Computed values

a vacancy of O at the 180° domain wall on (11-20) in R3c LiNbO3, the Y wall, charge +2, defect at (0.625, 0.875, 0.25) of the non-polar parent's rhombohedral cell, one defect per 82 Å² of wall; r2SCAN on r2SCAN+rVV10 geometries (remark: not checked against measurements; uncorrected for its images' field, which can attract the wall); E$_{b}$ to the domain wall (positive if attractive) 0.189 eV; magnitude of ΔE between the domains on either side of the wall 0.024 eV
(Mg_Zn)₂ complex at the 180° domain wall lying in the (21$\bar{3}$0) plane of wurtzite ZnO, array of kinks spaced 2.5 cells apart on an IDB*, wall moves as the kinks move, defect of charge 0 with its members at (0.333, 0.667, 0) and (-0.333, 0.333, -0.5) of the non-polar parent cell, wall area 89 Å²/defect; r2SCAN on r2SCAN+rVV10 geometries (remark: not checked against measurements); E$_{b}$ to the domain wall (positive if attractive) 0.024 eV; magnitude of ΔE between the domains on either side of the wall 0.000 eV